HSE06+BSE predicts that monoclinic Ag3Sc2AlO6 (C2/m) has a reflectance R at λ = 589 nm of 18.32 % and a refractive index at a wavelength of 589 nm of 2.496.
r2SCAN predicts that hexagonal Co2PdNi (P-6m2) has a C12 of 190.8 GPa, a C13 of 122.5 GPa, a C33 of 359.8 GPa, a C44 of 55.51 GPa, a max. atomic spin moment m_s of 2.040 μ_B and a ν_VRH of 0.346.
HSE06 gives the (010) surface of TiCu3O4 (Cm) (4.4 Å film) (remark: doubtful: it includes the strain energy of another functional's geometry) a surface formation energy of 0.69 J/m².
r2SCAN+SOC gives the neutral Si_{S} defect in tetragonal AuCu2SiS4 (I-42m) (32-atom host supercell) a density of electronic states g(E) within roughly 0.4 eV on either side of the Fermi level of 0.407 states/eV per atom.
GFN1-xTB (tight binding) gives NiAs-type NbS (P6_3/mmc) a density of electronic states g(E) within roughly 0.4 eV on either side of the Fermi level of 1.748 states/eV per atom.
PET-OMat-S (machine-learned potential) gives a neutral H interstitial in Rb2AgCuBr4Cl2 (I4/mmm) (40-atom cell, from the pure elements) a formation energy of 0.01 eV.
optB88-vdW predicts that the (11-20) surface plane of rhombohedral BaLa2Pt (R-3m) (6.3 Å thick film) has a density of electronic states g(E) within roughly 0.2 eV on either side of the Fermi level of 1.644 states/eV per atom.
HSE12s predicts that the Cd_{Ga} defect (next to 2 Ga and 1 Zn) in monoclinic Y3Zn2Ga4 (C2/m) (sublattice concentration 1/12) has a density of electronic states g(E) within roughly 0.4 eV on either side of the Fermi level of 0.413 states/eV per atom.
PET-OMat-S (machine-learned potential) predicts that Y4RuPt3 (P4/mmm) has a B_0 of 109 GPa.
PBEsol gives the As_{Si} defect (site 1 of 2) in orthorhombic Nb2IrPdSi2 (Pmc2_1) (sublattice concentration 1/8) a density of electronic states g(E) within roughly 0.4 eV on either side of the Fermi level of 0.532 states/eV per atom.
r2SCAN+D3(BJ) predicts that the neutral Ir_{i} defect in orthorhombic Mg4La2IrCu (Amm2) (24-site supercell, all Δμ = 0 relative to the elemental phases) (remark: doubtful: it includes the strain energy of another functional's geometry) has a formation energy of -0.44 eV.
HSE06 gives the (110) surface plane of tetragonal HfTiNbSn (P4mm) (4.9 Å thick film) a computed energy band gap of 0.00 eV.
BEEF-vdW gives the As_{S} defect (4-fold site) in monoclinic MgMnBi2S4Br2 (C2/m) (sublattice concentration 1/12) (remark: not the ground state) a computed largest energy gap near the Fermi level of 0.348 eV and a computed gap between the highest occupied and lowest unoccupied levels of 0.034 eV.
r2SCAN gives the (001) surface plane of tetragonal Pt2Ni (I4_1/amd) (5.7 Å thick film) a magnetic moment of 0.60 Bohr magnetons per atom.
LDA gives the (11-20) surface plane of rhombohedral Mo2C (R-3m) (10.4 Å thick film) (remark: doubtful: it includes the strain energy of another functional's geometry) a surface formation energy of 3.84 J/m².
vdW-DF3-opt2 gives Hf2Ti4In2C (I4/mmm) a density of electronic states g(E) within roughly 0.2 eV on either side of the Fermi level of 1.096 states/eV per atom.
HSE06 predicts that the (11-20) surface of Ta3C2 (R-3m) (9.4 Å film) has an electron work function of 3.48 eV.
PBEsol+DMFT predicts that the (11-20) surface plane of rhombohedral ScMoO2 (R-3m) (10.6 Å thick film) has a largest long-lived d-shell local moment in the paramagnetic state of 1.265 μ_B and a max. d-shell μ_inst of 2.123 μ_B.
HSE06 predicts that the (11-20) surface plane of trigonal Co2PtTe6 (P-31m) (13.4 Å thick film) (remark: doubtful: it includes the strain energy of another functional's geometry) has a surface formation energy of 0.81 J/m².
r2SCAN+rVV10 gives the As_{Al} defect in calcium titanate-type MgAl2O4 (sublattice concentration 1/20) a substitutional energy of 7.53 eV.
r2SCAN predicts that the neutral V_{H} defect in trigonal Cs3H2Br (P-3m1) (24-site supercell, all Δμ = 0 relative to the elemental phases) has a formation energy of 0.82 eV.
r2SCAN predicts that the neutral V_{Yb} defect in cubic Yb4Rh7As6 (Im-3m) (34-site supercell, all Δμ = 0 relative to the elemental phases) (remark: doubtful) has a formation energy of 3.94 eV.
PBEsol+DMFT gives the (110) surface plane of cubic NbRhSb (F-43m) (4.3 Å thick film) a computed energy band gap of 0.00 eV.
r2SCAN predicts that the (010) surface plane of monoclinic Ge2Si2C (Cm) (7.2 Å thick film) has an electron affinity χ of 4.76 eV.